We ran hybrid DFT (HSE06) on orthorhombic BaSrZnAs₂ (Cmc2₁) and found that its theoretical band gap is 1.12 eV.
When cubic MnIrCoGe (F4̄3m) (9 GPa) is calculated with DFT (PBEsol), the theoretical band gap is 0.00 eV.